Calculated properties

We ran r²SCAN on AlCuC2O6 (R-3, no. 148) (under biaxial strain of -0.75% in the (0001) plane) and found that its volume is 9.0 Å³/atom.
We ran MACE-MPA-0 (machine-learned potential) on GaInAs2 (Cm, no. 8) (uniaxial strain ε = +1.2% along [100]) and found that its volume is 26.9 Å³/atom.
When HgCd4Se5 (Imm2, no. 44) is calculated with PET-OMat-S (machine-learned potential), the volume is 30.1 Å³/atom.
When CuLi2Sb (F-43m, no. 216) is calculated with r²SCAN+D4, the volume is 15.4 Å³/atom.
When InTlClBr (P4mm, no. 99) (uniaxial strain ε = +1% along [001]) is calculated with LDA, the volume is 27.0 Å³/atom.
When Ba2S3 (I41md, no. 109) (uniaxial strain ε = +4.5% along [001]) is calculated with vdW-DF-cx, the volume is 28.5 Å³/atom.
We ran MACE-MPA-0 (machine-learned potential) on SiZr3O8 (P-4m2) and found that its volume is 11.3 Å³/atom.
When PdNi6Cu2Sn3 (P-3m1) (at 6 GPa) is calculated with r²SCAN, the volume is 12.8 Å³/atom.